With r2SCAN, we obtain for carbon-site fluorine paired with silicon-site germanium in 4H-SiC (4H polytype, charge -1, on the C site with 4 Si at 1.88 to 1.90 Å and the Si site with 4 C at 1.88 to 1.89 Å, atom: F with 1 Si at 1.64 Å, part of the defect) a F Bader charge q (ground state) of -0.94 e.

Calculations on an F atom (bonded to Ti, and to Ru of the surface; one of 2 alike) of intact adsorbed TiF4 on Ru(0001)-(2×2) with 0.25 ML of O in hcp sites (coverage 0.99 × 10¹⁴ cm⁻²) with r2SCAN on r2SCAN+rVV10 geometries (remark: a bond of the surface opens) yield a ground-state q_Bader(F) of -0.69 e, a Bader charge of F with the core hole (hole charge included) of -0.03 e, a Bader electrons gained by the adsorbate upon core-hole creation (overestimates the charge transfer) of 0.43 and a CLS_max − CLS_min for F 1s over like atoms (initial state) of 0.23 eV.

With r2SCAN on r2SCAN+rVV10 geometries, we obtain for an F atom (bonded to C, and to Hf of the surface) of intact adsorbed CHF3 on amorphous HfO2 with 6.7 F per nm² (coverage 0.84 per nm²) (remark: one small patch, and a learned potential made the glass; the surface is metastable, as it has a lower form) a ground-state q_Bader(F) of -0.67 e, a Bader charge of F with the core hole (hole charge included) of 0.05 e and a Bader electrons gained by the adsorbate upon core-hole creation (overestimates the charge transfer) of 0.09.

With r2SCAN, we obtain for calcium-site lanthanum paired with fluorine-site oxygen in alpha-CaF2 (charge 0, atom: F with 3 Ca at 2.38 to 2.39 Å and 1 La at 2.45 Å, 2.5 Å from the defect) a F Bader charge q (ground state) of -0.84 e and a change in F Bader charge relative to the perfect crystal of 0.01 e.

With r2SCAN on r2SCAN+rVV10 geometries, we obtain for an F atom (in F3S, which has no bond to the surface; bonded to S; F-S 1.57 Å; one of 2 alike) of reacted SF6 (split into F3S (with no bond to the surface), F (on In), F (on As) and F (on Ga)) on bare In0.5Ga0.5As(110) (coverage 0.69 per nm²) (remark: the alloy is an ordered stand-in; other products may be lower) a ground-state q_Bader(F) of -0.66 e and a CLS_max − CLS_min for F 1s over like atoms (initial state) of 0.34 eV.

With r2SCAN on r2SCAN+rVV10 geometries, we obtain for an F atom (in a molecule with no bond to the surface; bonded to Br) of intact adsorbed BrF3 on α-cristobalite SiO2(101) with 4.9 single silanols per nm² (coverage 0.61 per nm²) a ground-state q_Bader(F) of -0.48 e.

Calculations on an F atom (bonded to 3 Pd of the surface; one of 2 alike) of reacted F2 (split into 2 × F (on Pd)) on pristine palladium (111) substrate (coverage 0.95 × 10¹⁴ cm⁻²) with r2SCAN on r2SCAN+rVV10 geometries (remark: other products may be lower) yield a ground-state q_Bader(F) of -0.63 e, a Bader charge of F with the core hole (hole charge included) of -0.05 e and a Bader electrons gained by the adsorbate upon core-hole creation (overestimates the charge transfer) of 0.42.

Calculations on an F atom (in F5W; bonded to W; F-W 1.89 Å; one of 4 alike) of the adsorbed product of the step WF6 → WF5* + F* on bare GaAs(110) (coverage 0.74 per nm²) with r2SCAN on r2SCAN+rVV10 geometries (remark: the product may have lower forms; less sure, as electrons probably drifted into a level that the hole pulls down) yield a Bader charge of F with the core hole (hole charge included) of -0.01 e and a Bader electrons gained by the adsorbate upon core-hole creation (overestimates the charge transfer) of 0.46.